Computed values

We ran r²SCAN+rVV10 on titanium-doped Hf₀.₅Zr₀.₅O₂, monoclinic P21/c polymorph, 9.38% cation-site doping (stress-free, one quasi-random Zr15Hf14Ti3O64 cell) and found that its mean Born effective charge of Ti is 5.12 e, its mean Born effective charge of Hf is 5.23 e, its mean Born effective charge of Zr is 5.29 e and its mean Born effective charge of O is -2.62 e.